{"formula": "R-3c Al2O3 (01-12)/I41/a SrMoO4 (101) heterojunction", "xc": "r2SCAN+rVV10 with HSE06 band edges", "valence offset (film less substrate) [eV]": 0.903, "conduction offset (film less substrate) [eV]": 3.92}
{"formula": "Fd-3m Lu2Ti2O7(110) on F-43m GaAs(110)", "xc": "r2SCAN+rVV10 with HSE06 band edges", "valence offset (film less substrate) [eV]": -3.60, "conduction offset (film less substrate) [eV]": -0.629}
{"formula": "R-3m SrZrN2 (10-14)/Fm-3m PbS (110) heterojunction", "xc": "r2SCAN+rVV10 with HSE06 band edges", "valence offset (film less substrate) [eV]": -0.289, "conduction offset (film less substrate) [eV]": 0.415}
{"formula": "Pn-3m Ag2O (110)/P3221 SiO2 (01-11) heterojunction", "xc": "r2SCAN+rVV10 with HSE06 band edges", "valence offset (film less substrate) [eV]": 2.80, "conduction offset (film less substrate) [eV]": -4.03}
{"formula": "F-43m GaAs (110)/Pm-3m BaSnO3 (100) heterojunction, lattice match 3", "xc": "r2SCAN+rVV10 with HSE06 band edges", "valence offset (film less substrate) [eV]": 2.56, "conduction offset (film less substrate) [eV]": 1.28}
{"formula": "P63/mmc InGaO3(11-20) on Pa-3 RuSe2(100)", "xc": "r2SCAN+rVV10 with HSE06 band edges", "valence offset (film less substrate) [eV]": -1.27, "conduction offset (film less substrate) [eV]": 0.804}
{"formula": "P2/c ZnWO4(111) on P63mc CdSe(10-10)", "xc": "r2SCAN+rVV10 with HSE06 band edges", "valence offset (film less substrate) [eV]": -2.27, "conduction offset (film less substrate) [eV]": 0.625}
{"formula": "Fm-3m CaSe(100) on I-42d CuInSe2(110)", "xc": "r2SCAN+rVV10 with HSE06 band edges", "valence offset (film less substrate) [eV]": -0.382, "conduction offset (film less substrate) [eV]": 1.72}